Within r2SCAN, Hf2MnSi2 in C2/m is found to have a net magnetic moment μ of 0.0 μ_B/atom.